Calculations on VMo3Ge4Si4 [Imm2] (+1.2% biaxial strain in the (001) plane) with DFT (PBE) yield a maximum first-shell Si–neighbour separation r_max of 2.761 angstrom and a strain perpendicular to the (001) plane of -0.511 %.
With DFT (PBEsol), we obtain for WTi₃Si₄ [#6] (+1% strain applied along the [100] axis) a maximum first-shell Si–neighbour separation r_max of 2.731 angstrom and an average transverse strain of -0.263 %.
With DFT (PBE), we obtain for MnP-type NiSi a maximum first-shell Si–neighbour separation r_max of 2.674 angstrom.
With DFT (PBE), we obtain for GeSiN₂O [#4] (+1.5% equibiaxial strain in (100)) a maximum first-shell Si–neighbour separation r_max of 1.752 angstrom and a strain perpendicular to the (100) plane of -0.848 %.
Calculations on CoPtSi2 [P21] (+2.25% biaxial strain in the (010) plane) with DFT (PBEsol) yield a maximum first-shell Si–neighbour separation r_max of 3.140 angstrom and a strain perpendicular to the (010) plane of -2.845 %.
Calculations on Sn₂Si₃ [#44] (+1% equibiaxial strain in (100)) with DFT (PBEsol) yield a maximum first-shell Si–neighbour separation r_max of 2.617 angstrom and a strain perpendicular to the (100) plane of -0.647 %.
With r2SCAN meta-GGA, we obtain for kyanite (Al2SiO5) [P-1] (-3% uniaxial strain along [001]) a maximum first-shell Si–neighbour separation r_max of 1.645 angstrom and an average transverse strain of 0.767 %.
Calculations on IrCoNi₂Si₄ [#6] (-3% equibiaxial strain in (001)) with DFT (PBEsol) yield a maximum first-shell Si–neighbour separation r_max of 2.599 angstrom and a strain perpendicular to the (001) plane of 3.024 %.
With DFT (PBE), we obtain for TiPtSi₂ [#31] (+1% equibiaxial strain in (001)) a maximum first-shell Si–neighbour separation r_max of 2.679 angstrom and a strain perpendicular to the (001) plane of -0.830 %.
With r2SCAN meta-GGA, we obtain for NbMoGe₂Si₂ [#22] (-0.75% strain applied along the [100] axis) a maximum first-shell Si–neighbour separation r_max of 3.288 angstrom and an average transverse strain of 0.190 %.
Calculations on sinoite (Si₂N₂O) (-0.5% equibiaxial strain in (001)) with DFT (PBE) yield a maximum first-shell Si–neighbour separation r_max of 1.739 angstrom and a strain perpendicular to the (001) plane of 0.128 %.
Calculations on Pd2GeSi [Pmc21] (-3% biaxial strain in the (001) plane) with DFT (PBEsol) yield a maximum first-shell Si–neighbour separation r_max of 2.883 angstrom and a strain perpendicular to the (001) plane of 3.861 %.